Relaxed structures from a DFT study of a neutral N atom on Si's site in clean Si(001)-2×1, with its top layer of Sb

They can include metastable forms and reference structures, such as a clean host or a free molecule. Learned potentials proposed many of the starting structures, and made any amorphous part.

A slab (H32NSb16Si207, net moment 1 μB), relaxed in r2SCAN+rVV10 with the first 64 atoms held:
256
Lattice="15.3748 0 0 0 15.3748 0 0 0 32.5" pbc="T T F"
H 1.133 1.922 6
H 2.711 1.922 6
H 4.977 1.922 6
H 6.554 1.922 6
H 8.82 1.922 6
H 10.398 1.922 6
H 12.664 1.922 6
H 14.242 1.922 6
H 1.133 5.766 6
H 2.711 5.766 6
H 4.977 5.766 6
H 6.554 5.766 6
H 8.82 5.766 6
H 10.398 5.766 6
H 12.664 5.766 6
H 14.242 5.766 6
H 1.133 9.609 6
H 2.711 9.609 6
H 4.977 9.609 6
H 6.554 9.609 6
H 8.82 9.609 6
H 10.398 9.609 6
H 12.664 9.609 6
H 14.242 9.609 6
H 1.133 13.453 6
H 2.711 13.453 6
H 4.977 13.453 6
H 6.554 13.453 6
H 8.82 13.453 6
H 10.398 13.453 6
H 12.664 13.453 6
H 14.242 13.453 6
Si 0 1.922 6.968
Si 3.844 1.922 6.968
Si 7.687 1.922 6.968
Si 11.531 1.922 6.968
Si 0 5.766 6.968
Si 3.844 5.766 6.968
Si 7.687 5.766 6.968
Si 11.531 5.766 6.968
Si 0 9.609 6.968
Si 3.844 9.609 6.968
Si 7.687 9.609 6.968
Si 11.531 9.609 6.968
Si 0 13.453 6.968
Si 3.844 13.453 6.968
Si 7.687 13.453 6.968
Si 11.531 13.453 6.968
Si 0 0 8.327
Si 3.844 0 8.327
Si 7.687 0 8.327
Si 11.531 0 8.327
Si 0 3.844 8.327
Si 3.844 3.844 8.327
Si 7.687 3.844 8.327
Si 11.531 3.844 8.327
Si 0 7.687 8.327
Si 3.844 7.687 8.327
Si 7.687 7.687 8.327
Si 11.531 7.687 8.327
Si 0 11.531 8.327
Si 3.844 11.531 8.327
Si 7.687 11.531 8.327
Si 11.531 11.531 8.327
Si 5.766 -0.001 9.688
Si 9.609 -0.001 9.68
Si 1.922 3.843 9.681
Si 5.766 3.843 9.687
Si 9.609 3.843 9.68
Si 13.452 3.842 9.687
Si 1.922 7.688 9.681
Si 5.766 7.688 9.687
Si 9.609 7.688 9.68
Si 13.452 7.689 9.687
Si 1.922 11.533 9.682
Si 5.766 11.532 9.688
Si 9.609 11.532 9.68
Si 13.451 11.535 9.688
Si 1.922 15.373 9.682
Si 13.451 15.371 9.688
Si 1.923 1.92 11.037
Si 5.768 1.92 11.047
Si 9.609 1.921 11.034
Si 13.452 1.918 11.046
Si 1.922 5.766 11.036
Si 5.767 5.766 11.047
Si 9.609 5.766 11.034
Si 13.45 5.766 11.047
Si 1.923 9.611 11.037
Si 5.768 9.611 11.047
Si 9.609 9.61 11.034
Si 13.452 9.613 11.046
Si 1.924 13.453 11.042
Si 9.607 13.453 11.036
Si 5.769 13.453 11.052
Si 13.445 13.453 11.059
Si 0.005 1.917 12.398
Si 3.84 1.92 12.399
Si 7.697 1.92 12.401
Si 11.523 1.919 12.398
Si 0.004 5.766 12.397
Si 3.839 5.766 12.398
Si 7.696 5.766 12.399
Si 11.522 5.766 12.4
Si 0.005 9.614 12.398
Si 3.84 9.611 12.399
Si 7.697 9.611 12.401
Si 11.523 9.612 12.398
Si 0.005 13.453 12.405
Si 3.842 13.453 12.407
Si 7.698 13.453 12.407
Si 11.51 13.453 12.414
Si 0.01 -0.001 13.765
Si 3.842 0.002 13.765
Si 7.704 0.002 13.766
Si 11.507 0.006 13.77
Si 0.004 3.84 13.751
Si 3.836 3.842 13.755
Si 7.701 3.843 13.757
Si 11.519 3.84 13.755
Si 0.004 7.691 13.751
Si 3.836 7.689 13.755
Si 7.701 7.688 13.757
Si 11.519 7.691 13.755
Si 0.01 11.532 13.765
Si 3.842 11.529 13.765
Si 7.705 11.529 13.765
Si 11.507 11.525 13.77
Si 1.929 -0.001 15.141
Si 5.778 0.004 15.105
Si 1.917 3.838 15.123
Si 5.769 3.844 15.092
Si 9.612 3.841 15.14
Si 13.449 3.841 15.091
Si 1.917 7.693 15.123
Si 5.77 7.687 15.092
Si 9.612 7.691 15.14
Si 13.449 7.69 15.091
Si 1.929 11.532 15.141
Si 5.778 11.528 15.105
Si 13.445 11.534 15.095
Si 13.444 15.372 15.095
Si 9.6 0.015 15.169
Si 9.6 11.516 15.169
Si 13.437 1.919 16.44
Si 5.769 5.766 16.438
Si 13.445 5.766 16.436
Si 13.438 9.612 16.44
Si 5.785 13.453 16.45
Si 13.453 13.453 16.448
Si 1.923 1.924 16.502
Si 5.777 1.93 16.453
Si 9.588 1.947 16.548
Si 1.905 5.766 16.473
Si 9.624 5.766 16.495
Si 1.923 9.607 16.502
Si 5.777 9.601 16.453
Si 9.588 9.584 16.548
Si 1.942 13.453 16.512
Si 9.62 13.453 16.519
Si 3.883 1.921 17.825
Si 15.333 1.909 17.813
Si 3.853 5.766 17.789
Si 7.675 5.766 17.812
Si 11.566 5.765 17.839
Si 15.337 5.766 17.813
Si 3.884 9.61 17.825
Si 15.333 9.622 17.813
Si 3.903 13.453 17.843
Si 7.672 13.453 17.845
Si 15.353 13.453 17.823
Si 11.56 1.931 17.852
Si 7.628 1.973 17.899
Si 7.628 9.559 17.899
Si 11.56 9.6 17.852
Si 11.574 13.453 17.854
Si 3.918 0.01 19.192
Si 7.664 0.011 19.198
Si 11.591 0.007 19.209
Si 15.304 3.831 19.154
Si 3.879 3.858 19.157
Si 11.566 3.855 19.213
Si 3.879 7.674 19.157
Si 11.566 7.676 19.213
Si 15.304 7.7 19.154
Si 3.918 11.522 19.192
Si 7.663 11.52 19.198
Si 11.591 11.523 19.209
Si 15.345 11.536 19.182
Si 15.345 15.369 19.182
Si 7.601 3.933 19.269
Si 7.601 7.598 19.269
Si 1.899 3.825 20.388
Si 1.9 7.707 20.388
Si 1.942 11.539 20.442
Si 1.942 15.366 20.441
Si 9.625 0.013 20.478
Si 9.603 3.868 20.497
Si 9.603 7.663 20.497
Si 9.625 11.518 20.478
Si 13.482 0.001 20.645
Si 5.8 0.072 20.638
Si 13.464 3.847 20.641
Si 13.464 7.684 20.641
Si 5.799 11.46 20.638
Si 13.482 11.53 20.646
Si 5.664 4.16 20.691
Si 5.664 7.372 20.69
N 5.343 5.766 21.52
Si 1.957 1.92 21.743
Si 1.929 5.766 21.657
Si 1.957 9.611 21.743
Si 9.636 1.939 21.809
Si 9.636 9.592 21.809
Si 1.942 13.453 21.781
Si 9.622 13.453 21.787
Si 9.669 5.765 21.855
Si 13.505 1.927 22.037
Si 5.813 2.082 22.005
Si 13.525 5.766 22.042
Si 5.812 9.449 22.004
Si 13.505 9.604 22.038
Si 5.781 13.453 22.012
Si 13.473 13.453 22.04
Si 3.983 5.766 22.732
Si 0.186 1.939 23.245
Si 3.788 1.894 23.179
Si 0.222 5.766 23.214
Si 0.186 9.592 23.246
Si 3.788 9.637 23.18
Si 3.754 13.453 23.244
Si 7.806 13.453 23.236
Si 11.468 1.921 23.252
Si 7.831 1.978 23.274
Si 11.507 5.766 23.286
Si 7.83 9.554 23.273
Si 11.468 9.609 23.253
Si 0.14 13.453 23.253
Si 11.428 13.453 23.253
Si 7.986 5.764 23.465
Sb 3.69 3.972 24.644
Sb 3.691 7.559 24.645
Sb 0.494 0.012 24.926
Sb 3.442 0.021 24.915
Sb 8.124 0.005 24.913
Sb 11.076 0.001 24.932
Sb 0.728 3.872 24.881
Sb 0.729 7.659 24.881
Sb 0.495 11.52 24.926
Sb 3.443 11.51 24.915
Sb 8.124 11.526 24.913
Sb 11.076 11.53 24.932
Sb 11.237 3.822 24.961
Sb 11.234 7.709 24.963
Sb 8.287 3.801 25.061
Sb 8.284 7.73 25.058

A slab (H32NSb16Si207, net moment 1 μB), relaxed in r2SCAN+rVV10 with the first 64 atoms held:
256
Lattice="15.3748 0 0 0 15.3748 0 0 0 32.5" pbc="T T F"
H 1.133 1.922 6
H 2.711 1.922 6
H 4.977 1.922 6
H 6.554 1.922 6
H 8.82 1.922 6
H 10.398 1.922 6
H 12.664 1.922 6
H 14.242 1.922 6
H 1.133 5.766 6
H 2.711 5.766 6
H 4.977 5.766 6
H 6.554 5.766 6
H 8.82 5.766 6
H 10.398 5.766 6
H 12.664 5.766 6
H 14.242 5.766 6
H 1.133 9.609 6
H 2.711 9.609 6
H 4.977 9.609 6
H 6.554 9.609 6
H 8.82 9.609 6
H 10.398 9.609 6
H 12.664 9.609 6
H 14.242 9.609 6
H 1.133 13.453 6
H 2.711 13.453 6
H 4.977 13.453 6
H 6.554 13.453 6
H 8.82 13.453 6
H 10.398 13.453 6
H 12.664 13.453 6
H 14.242 13.453 6
Si 0 1.922 6.968
Si 3.844 1.922 6.968
Si 7.687 1.922 6.968
Si 11.531 1.922 6.968
Si 0 5.766 6.968
Si 3.844 5.766 6.968
Si 7.687 5.766 6.968
Si 11.531 5.766 6.968
Si 0 9.609 6.968
Si 3.844 9.609 6.968
Si 7.687 9.609 6.968
Si 11.531 9.609 6.968
Si 0 13.453 6.968
Si 3.844 13.453 6.968
Si 7.687 13.453 6.968
Si 11.531 13.453 6.968
Si 0 0 8.327
Si 3.844 0 8.327
Si 7.687 0 8.327
Si 11.531 0 8.327
Si 0 3.844 8.327
Si 3.844 3.844 8.327
Si 7.687 3.844 8.327
Si 11.531 3.844 8.327
Si 0 7.687 8.327
Si 3.844 7.687 8.327
Si 7.687 7.687 8.327
Si 11.531 7.687 8.327
Si 0 11.531 8.327
Si 3.844 11.531 8.327
Si 7.687 11.531 8.327
Si 11.531 11.531 8.327
Si 5.766 -0.001 9.687
Si 9.609 -0.001 9.682
Si 13.452 -0.001 9.687
Si 1.922 3.843 9.682
Si 5.766 3.844 9.686
Si 9.609 3.844 9.681
Si 13.453 3.844 9.686
Si 1.922 7.688 9.682
Si 5.766 7.688 9.686
Si 9.609 7.687 9.681
Si 13.453 7.688 9.686
Si 1.922 11.535 9.685
Si 5.766 11.532 9.687
Si 9.609 11.532 9.682
Si 13.452 11.532 9.687
Si 1.922 15.371 9.685
Si 1.922 1.92 11.037
Si 5.767 1.922 11.046
Si 9.609 1.922 11.035
Si 13.452 1.922 11.046
Si 1.922 5.766 11.039
Si 5.766 5.766 11.046
Si 9.609 5.766 11.036
Si 13.452 5.766 11.046
Si 1.922 9.611 11.037
Si 5.767 9.61 11.046
Si 9.609 9.61 11.035
Si 13.452 9.61 11.046
Si 5.768 13.453 11.049
Si 9.609 13.453 11.041
Si 13.451 13.453 11.049
Si 1.922 13.453 11.052
Si 0.004 1.92 12.398
Si 3.839 1.921 12.398
Si 7.694 1.922 12.399
Si 11.524 1.922 12.399
Si 0.004 5.765 12.401
Si 3.84 5.766 12.401
Si 7.694 5.765 12.399
Si 11.525 5.766 12.399
Si 0.004 9.61 12.398
Si 3.84 9.611 12.398
Si 7.695 9.609 12.399
Si 11.524 9.609 12.399
Si 3.847 13.453 12.411
Si 7.694 13.453 12.406
Si 11.525 13.453 12.406
Si 15.371 13.453 12.411
Si -0.001 0.006 13.766
Si 3.845 0.006 13.766
Si 7.698 0.003 13.762
Si 11.52 0.004 13.762
Si 0.007 3.841 13.756
Si 3.837 3.841 13.756
Si 7.698 3.844 13.757
Si 11.521 3.844 13.757
Si 0.007 7.69 13.756
Si 3.837 7.69 13.756
Si 7.698 7.687 13.757
Si 11.521 7.687 13.757
Si -0.001 11.525 13.766
Si 3.845 11.525 13.766
Si 7.698 11.527 13.762
Si 11.52 11.528 13.762
Si 1.922 -0.001 15.128
Si 5.777 0.014 15.114
Si 9.609 0.004 15.141
Si 13.441 0.015 15.114
Si 1.922 3.841 15.128
Si 5.768 3.841 15.097
Si 9.609 3.845 15.137
Si 13.45 3.841 15.097
Si 1.922 7.69 15.128
Si 5.768 7.69 15.097
Si 9.609 7.686 15.137
Si 13.451 7.69 15.096
Si 1.922 11.532 15.128
Si 5.778 11.516 15.114
Si 9.609 11.527 15.141
Si 13.441 11.517 15.114
Si 5.761 5.765 16.438
Si 13.457 5.766 16.438
Si 5.768 13.453 16.444
Si 13.45 13.453 16.444
Si 1.922 1.917 16.491
Si 5.787 1.941 16.476
Si 9.609 1.928 16.51
Si 13.431 1.941 16.476
Si 1.922 5.765 16.487
Si 9.609 5.766 16.503
Si 1.922 9.614 16.491
Si 5.788 9.59 16.476
Si 9.609 9.603 16.51
Si 13.431 9.59 16.476
Si 1.922 13.453 16.494
Si 9.609 13.453 16.501
Si 3.869 1.919 17.824
Si 15.349 1.919 17.824
Si 3.868 5.765 17.818
Si 7.65 5.766 17.823
Si 11.569 5.765 17.823
Si 15.35 5.766 17.818
Si 3.869 9.612 17.824
Si 15.349 9.612 17.824
Si 3.872 13.453 17.823
Si 7.658 13.453 17.829
Si 11.56 13.453 17.829
Si 15.346 13.453 17.823
Si 7.691 1.956 17.877
Si 11.528 1.955 17.877
Si 7.691 9.576 17.877
Si 11.528 9.576 17.877
Si 7.647 0.002 19.187
Si 11.572 0.001 19.188
Si 3.872 3.842 19.17
Si 15.346 3.842 19.171
Si 7.686 3.9 19.246
Si 11.531 3.9 19.246
Si 7.687 7.631 19.246
Si 11.532 7.631 19.246
Si 3.873 7.689 19.171
Si 15.347 7.689 19.17
Si 3.884 11.534 19.182
Si 7.647 11.53 19.188
Si 11.572 11.529 19.187
Si 15.335 11.534 19.182
Si 3.884 15.372 19.182
Si 15.335 15.372 19.182
Si 1.922 -0.001 20.454
Si 9.609 0.027 20.45
Si 1.922 3.849 20.458
Si 1.922 7.682 20.458
Si 1.922 11.532 20.454
Si 9.609 11.504 20.45
Si 5.749 3.841 20.596
Si 13.468 3.84 20.596
Si 9.609 4.088 20.606
Si 9.61 7.443 20.605
Si 5.75 7.691 20.596
Si 13.469 7.69 20.596
Si 5.762 11.535 20.623
Si 13.457 11.534 20.623
Si 5.762 15.372 20.623
Si 13.457 15.371 20.623
Si 9.609 2 21.735
N 9.609 5.765 21.662
Si 9.609 9.531 21.735
Si 1.922 1.923 21.777
Si 1.922 5.765 21.792
Si 1.922 9.609 21.777
Si 1.922 13.453 21.78
Si 9.609 13.453 21.784
Si 5.82 5.766 21.949
Si 13.399 5.765 21.949
Si 5.757 1.925 22.001
Si 13.461 1.925 22.002
Si 5.758 9.606 22.002
Si 13.461 9.606 22.001
Si 5.765 13.453 22.024
Si 13.454 13.453 22.024
Si 8.056 5.764 22.83
Si 11.162 5.766 22.83
Si 0.112 1.924 23.238
Si 3.732 1.924 23.238
Si 7.807 1.902 23.187
Si 11.411 1.902 23.187
Si 0.066 5.765 23.229
Si 3.777 5.766 23.229
Si 0.112 9.607 23.237
Si 3.732 9.607 23.238
Si 7.807 9.629 23.187
Si 11.412 9.629 23.187
Si 0.114 13.453 23.243
Si 3.729 13.453 23.243
Si 7.8 13.453 23.248
Si 11.419 13.453 23.248
Sb 8.162 3.959 24.679
Sb 11.057 3.96 24.678
Sb 8.162 7.571 24.677
Sb 11.056 7.572 24.678
Sb 0.448 0.002 24.922
Sb 3.396 0.003 24.923
Sb 8.137 0.022 24.916
Sb 11.081 0.022 24.916
Sb 0.445 3.85 24.915
Sb 3.399 3.85 24.915
Sb 0.445 7.681 24.915
Sb 3.399 7.681 24.915
Sb 0.447 11.528 24.922
Sb 3.396 11.529 24.922
Sb 8.138 11.509 24.916
Sb 11.082 11.509 24.916

A slab (H32NSb16Si207, net moment 1 μB), relaxed in r2SCAN+rVV10 with the first 64 atoms held:
256
Lattice="15.3748 0 0 0 15.3748 0 0 0 32.5" pbc="T T F"
H 1.133 1.922 6
H 2.711 1.922 6
H 4.977 1.922 6
H 6.554 1.922 6
H 8.82 1.922 6
H 10.398 1.922 6
H 12.664 1.922 6
H 14.242 1.922 6
H 1.133 5.766 6
H 2.711 5.766 6
H 4.977 5.766 6
H 6.554 5.766 6
H 8.82 5.766 6
H 10.398 5.766 6
H 12.664 5.766 6
H 14.242 5.766 6
H 1.133 9.609 6
H 2.711 9.609 6
H 4.977 9.609 6
H 6.554 9.609 6
H 8.82 9.609 6
H 10.398 9.609 6
H 12.664 9.609 6
H 14.242 9.609 6
H 1.133 13.453 6
H 2.711 13.453 6
H 4.977 13.453 6
H 6.554 13.453 6
H 8.82 13.453 6
H 10.398 13.453 6
H 12.664 13.453 6
H 14.242 13.453 6
Si 0 1.922 6.968
Si 3.844 1.922 6.968
Si 7.687 1.922 6.968
Si 11.531 1.922 6.968
Si 0 5.766 6.968
Si 3.844 5.766 6.968
Si 7.687 5.766 6.968
Si 11.531 5.766 6.968
Si 0 9.609 6.968
Si 3.844 9.609 6.968
Si 7.687 9.609 6.968
Si 11.531 9.609 6.968
Si 0 13.453 6.968
Si 3.844 13.453 6.968
Si 7.687 13.453 6.968
Si 11.531 13.453 6.968
Si 0 0 8.327
Si 3.844 0 8.327
Si 7.687 0 8.327
Si 11.531 0 8.327
Si 0 3.844 8.327
Si 3.844 3.844 8.327
Si 7.687 3.844 8.327
Si 11.531 3.844 8.327
Si 0 7.687 8.327
Si 3.844 7.687 8.327
Si 7.687 7.687 8.327
Si 11.531 7.687 8.327
Si 0 11.531 8.327
Si 3.844 11.531 8.327
Si 7.687 11.531 8.327
Si 11.531 11.531 8.327
Si 5.766 -0.001 9.687
Si 9.608 -0.001 9.682
Si 13.452 -0.001 9.687
Si 1.923 3.842 9.682
Si 5.766 3.843 9.686
Si 9.609 3.843 9.681
Si 13.452 3.843 9.687
Si 1.923 7.689 9.682
Si 5.766 7.688 9.686
Si 9.609 7.688 9.681
Si 13.452 7.688 9.687
Si 1.924 11.536 9.684
Si 5.766 11.532 9.687
Si 9.608 11.533 9.682
Si 13.452 11.533 9.687
Si 1.923 15.37 9.684
Si 1.924 1.918 11.036
Si 5.766 1.921 11.046
Si 9.607 1.921 11.036
Si 13.451 1.92 11.046
Si 1.925 5.766 11.037
Si 5.766 5.766 11.045
Si 9.608 5.766 11.035
Si 13.452 5.766 11.046
Si 1.924 9.613 11.036
Si 5.766 9.61 11.046
Si 9.607 9.61 11.036
Si 13.451 9.611 11.046
Si 5.767 13.453 11.049
Si 9.606 13.453 11.041
Si 1.929 13.453 11.051
Si 13.45 13.453 11.051
Si 0.007 1.917 12.396
Si 3.84 1.919 12.4
Si 7.692 1.921 12.4
Si 11.522 1.92 12.399
Si 0.007 5.765 12.396
Si 3.841 5.766 12.402
Si 7.692 5.765 12.399
Si 11.523 5.766 12.398
Si 0.007 9.613 12.396
Si 3.84 9.613 12.4
Si 7.692 9.61 12.4
Si 11.522 9.611 12.399
Si 0.004 13.453 12.405
Si 3.852 13.453 12.419
Si 7.69 13.453 12.407
Si 11.52 13.453 12.406
Si 0.013 3.839 13.749
Si 0.013 7.691 13.749
Si 0.006 0.001 13.762
Si 3.85 0.008 13.775
Si 7.693 0.003 13.764
Si 11.514 0.003 13.764
Si 3.837 3.839 13.757
Si 7.695 3.843 13.757
Si 11.518 3.843 13.754
Si 3.837 7.692 13.757
Si 7.695 7.688 13.757
Si 11.518 7.689 13.754
Si 0.006 11.53 13.762
Si 3.85 11.523 13.775
Si 7.693 11.528 13.764
Si 11.514 11.529 13.764
Si 1.925 -0.001 15.133
Si 5.78 0.019 15.13
Si 9.599 0.004 15.145
Si 13.444 0.002 15.101
Si 1.923 3.841 15.129
Si 5.766 3.841 15.1
Si 9.606 3.845 15.135
Si 13.455 3.838 15.082
Si 1.923 7.69 15.129
Si 5.766 7.69 15.1
Si 9.606 7.686 15.135
Si 13.455 7.693 15.082
Si 1.925 11.532 15.133
Si 5.78 11.512 15.13
Si 9.599 11.527 15.145
Si 13.445 11.529 15.101
Si 13.444 1.928 16.448
Si 5.753 5.765 16.438
Si 13.466 5.766 16.414
Si 13.444 9.603 16.448
Si 13.44 13.453 16.45
Si 1.927 1.92 16.496
Si 9.6 1.93 16.512
Si 5.793 1.951 16.495
Si 1.924 5.765 16.49
Si 9.607 5.766 16.5
Si 1.927 9.611 16.496
Si 5.793 9.58 16.495
Si 9.599 9.601 16.512
Si 1.919 13.453 16.499
Si 5.766 13.453 16.457
Si 9.598 13.453 16.507
Si 3.871 1.928 17.84
Si 11.546 1.927 17.835
Si 15.347 1.915 17.816
Si 3.867 5.765 17.83
Si 7.641 5.766 17.819
Si 11.582 5.765 17.795
Si 15.347 5.766 17.811
Si 3.871 9.603 17.84
Si 11.545 9.604 17.835
Si 15.347 9.617 17.816
Si 3.867 13.453 17.833
Si 7.653 13.453 17.847
Si 11.544 13.453 17.838
Si 15.339 13.453 17.825
Si 7.693 1.975 17.908
Si 7.693 9.557 17.908
Si 3.877 0.001 19.19
Si 7.639 0.009 19.202
Si 11.557 0.006 19.188
Si 15.341 3.838 19.159
Si 3.878 3.851 19.196
Si 11.567 3.865 19.173
Si 3.878 7.68 19.196
Si 11.567 7.666 19.173
Si 15.341 7.694 19.159
Si 3.877 11.53 19.19
Si 7.64 11.522 19.202
Si 11.557 11.525 19.188
Si 15.325 11.533 19.182
Si 15.325 15.373 19.182
Si 7.69 3.936 19.282
Si 7.689 7.595 19.282
Si 1.911 0.001 20.458
Si 9.599 0.066 20.467
Si 1.905 3.847 20.459
Si 9.691 4.168 20.549
Si 9.691 7.362 20.549
Si 1.905 7.684 20.458
Si 1.91 11.531 20.458
Si 9.599 11.465 20.467
Si 5.751 0.005 20.637
Si 13.461 3.839 20.582
Si 5.747 7.666 20.65
Si 13.461 7.692 20.582
Si 5.751 11.527 20.637
Si 13.443 11.533 20.62
Si 13.442 15.373 20.62
Si 5.747 3.865 20.65
N 9.985 5.765 21.385
Si 1.9 1.924 21.782
Si 9.596 2.075 21.751
Si 1.809 5.766 21.786
Si 9.596 9.456 21.751
Si 1.9 9.607 21.782
Si 1.913 13.453 21.782
Si 9.61 13.453 21.775
Si 13.366 5.766 21.942
Si 5.738 1.931 22.025
Si 13.437 1.929 21.994
Si 5.738 9.6 22.024
Si 13.437 9.602 21.994
Si 5.754 13.453 22.026
Si 13.443 13.453 22.019
Si 5.644 5.766 22.06
Si 11.125 5.765 22.769
Si 0.082 1.919 23.233
Si 7.786 1.936 23.21
Si 11.395 1.916 23.199
Si 15.359 5.766 23.241
Si 0.082 9.612 23.233
Si 7.785 9.595 23.209
Si 11.395 9.615 23.199
Si 0.101 13.453 23.239
Si 3.719 13.453 23.247
Si 7.798 13.453 23.231
Si 11.412 13.453 23.246
Si 3.702 1.931 23.251
Si 3.604 5.765 23.253
Si 7.611 5.767 23.314
Si 3.702 9.6 23.251
Sb 11.011 3.994 24.652
Sb 11.01 7.537 24.652
Sb 0.427 0.002 24.921
Sb 3.375 0.002 24.927
Sb 8.133 0.016 24.896
Sb 11.073 0.023 24.914
Sb 0.366 3.841 24.919
Sb 3.313 3.846 24.938
Sb 8.092 3.84 24.909
Sb 0.367 7.691 24.919
Sb 3.314 7.685 24.937
Sb 8.091 7.693 24.91
Sb 0.426 11.53 24.921
Sb 3.375 11.529 24.927
Sb 8.132 11.515 24.895
Sb 11.071 11.508 24.913
